Calculated properties

Mg2Cd3S4Te (I-4m2), silver-for-cadmium substitution (next to 4 S), 1 out of 15
functional: DFT (PBEsol)
remark: doubtful
total magnetization of the cell: 0.152 μ_B
highest spin moment of any atom: 0.018 μ_B

ZrGe4SiN8 (R3m), neutral vacancy on the nitrogen sublattice (next to 3 Ge and 1 Si), 28-site supercell
functional: BEEF-vdW
remark: doubtful
total magnetization of the cell: 0.386 μ_B
highest spin moment of any atom: 0.045 μ_B

scandium manganese titanium oxide Sc2MnTiO6 (R3), silver-for-manganese substitution, 1 out of 4
functional: MS1
total magnetization of the cell: 14 μ_B
highest spin moment of any atom: 4.228 μ_B

cubic thallium manganese chloride, iron-for-manganese substitution, 1 out of 6
functional: r²SCAN+rVV10
total magnetization of the cell: 1 μ_B
highest spin moment of any atom: 4.480 μ_B